Calculated properties

[PET-OMAD-S (machine-learned potential)] PdPt₃Y₂Si₂ (P3m1): GH = 52.61 GPa, E_VRH = 140.0 GPa, single-crystal elastic constant C11 = 233.0 GPa, single-crystal elastic constant C12 = 142.6 GPa, single-crystal elastic constant C13 = 89.09 GPa, single-crystal elastic constant C33 = 168.8 GPa
[PET-MAD-S 1.6 (machine-learned potential)] Ga4Al3N5AsP (Cm): GH = 80.99 GPa, E_VRH = 203.4 GPa, maximum zone-centre vibrational frequency of the computational cell = 737.5 1/cm, mixing energy relative to Ga₄Al₃N₅P₂ and Ga₄Al₃N₅As₂ in the Cm structure = -1.265 meV per atom, polycrystalline Poisson's ratio ν (Hill average) = 0.256, Vickers hardness predicted by an empirical model = 12.23 GPa
[PET-MAD-S 1.6 (machine-learned potential)] AuScS₂ (R3̄m): GH = 17.37 GPa, E_VRH = 48.01 GPa, single-crystal elastic constant C11 = 83.30 GPa, single-crystal elastic constant C12 = 29.54 GPa, single-crystal elastic constant C13 = 54.42 GPa, single-crystal elastic constant C33 = 267.7 GPa
[rVV10] CaVBr5Cl (P1): GH = 5.58 GPa, E_VRH = 14.78 GPa, maximum local spin moment = 1.028 μ_B, polycrystalline Poisson's ratio ν (Hill average) = 0.325
[PET-OMat-S (machine-learned potential)] In₂MgP₂ (P6₃/mmc): GH = 26.20 GPa, E_VRH = 67.71 GPa, single-crystal elastic constant C11 = 97.33 GPa, single-crystal elastic constant C12 = 34.26 GPa, single-crystal elastic constant C13 = 30.59 GPa, single-crystal elastic constant C33 = 103.8 GPa
[PBEsol] SrBa₃Si₈ (R32): GH = 35.65 GPa, E_VRH = 89.08 GPa, maximum zone-centre vibrational frequency of the computational cell = 390.5 1/cm, mixing energy relative to BaSi₂ and SrSi₂ in the P4332 structure = -0.295 meV per atom, polycrystalline Poisson's ratio ν (Hill average) = 0.249, isotropic aggregate VP = 5.074 km s⁻¹
[PET-MAD-S 1.6+D3(BJ) (machine-learned potential)] SnAuAs (R3m): GH = 16.43 GPa, E_VRH = 44.47 GPa, single-crystal elastic constant C11 = 59.77 GPa, single-crystal elastic constant C12 = 23.17 GPa, single-crystal elastic constant C13 = 34.52 GPa, single-crystal elastic constant C33 = 233.3 GPa
[PET-OMat-S (machine-learned potential)] AlCo₂Ge₂ (P3̄m1): GH = 65.81 GPa, E_VRH = 170.8 GPa, single-crystal elastic constant C11 = 212.3 GPa, single-crystal elastic constant C12 = 84.50 GPa, single-crystal elastic constant C13 = 93.19 GPa, single-crystal elastic constant C33 = 326.8 GPa
[B3LYP] Zn₂HgCdTe₄ (Cm): GH = 18.49 GPa, E_VRH = 47.66 GPa, maximum zone-centre vibrational frequency of the computational cell = 160.6 1/cm, polycrystalline Poisson's ratio ν (Hill average) = 0.289, isotropic aggregate VP = 3.257 km s⁻¹, polycrystalline transverse sound velocity = 1.775 km s⁻¹
[PET-OMAD-S (machine-learned potential)] W₄NbZr (F4̄3m): GH = 83.27 GPa, E_VRH = 222.7 GPa, single-crystal elastic constant C11 = 322.6 GPa, single-crystal elastic constant C12 = 179.8 GPa, single-crystal elastic constant C44 = 92.27 GPa, polycrystalline Poisson's ratio ν (Hill average) = 0.337
[PET-MAD-S 1.6 (machine-learned potential)] Zn2SiGeSb4 (I-4): GH = 28.59 GPa, E_VRH = 72.56 GPa, maximum zone-centre vibrational frequency of the computational cell = 327.7 1/cm, mixing energy relative to ZnGeSb₂ and ZnSiSb₂ in the I4̄2d structure = -0.598 meV per atom, polycrystalline Poisson's ratio ν (Hill average) = 0.269, isotropic aggregate VP = 4.118 km s⁻¹
[MACE-MPA-0 (machine-learned potential)] ScCoNi2B2 (Cccm): GH = 122.1 GPa, E_VRH = 305.9 GPa, maximum zone-centre vibrational frequency of the computational cell = 701.0 1/cm, polycrystalline Poisson's ratio ν (Hill average) = 0.252, isotropic aggregate VP = 7.531 km s⁻¹, polycrystalline transverse sound velocity = 4.335 km s⁻¹
[PBEsol] Al₂AgS₃I (Cm): GH = 18.39 GPa, E_VRH = 47.99 GPa, polycrystalline Poisson's ratio ν (Hill average) = 0.305, isotropic aggregate VP = 4.128 km s⁻¹, polycrystalline transverse sound velocity = 2.187 km s⁻¹
[PET-OMat-S (machine-learned potential)] CdPd₅ (P4/mmm): GH = 40.41 GPa, E_VRH = 110.7 GPa, single-crystal elastic constant C11 = 184.7 GPa, single-crystal elastic constant C12 = 101.1 GPa, single-crystal elastic constant C13 = 135.8 GPa, single-crystal elastic constant C33 = 168.1 GPa
[MACE-MPA-0 (machine-learned potential)] GaNiPt (P6₃/mmc): GH = 52.88 GPa, E_VRH = 145.0 GPa, single-crystal elastic constant C11 = 280.2 GPa, single-crystal elastic constant C12 = 171.3 GPa, single-crystal elastic constant C13 = 116.7 GPa, single-crystal elastic constant C33 = 313.6 GPa
[SevenNet-0 (machine-learned potential)] AlMo₂VC₂ (P6₃/mmc): GH = 53.28 GPa, E_VRH = 147.2 GPa, single-crystal elastic constant C11 = 275.3 GPa, single-crystal elastic constant C12 = 173.1 GPa, single-crystal elastic constant C13 = 167.0 GPa, single-crystal elastic constant C33 = 299.3 GPa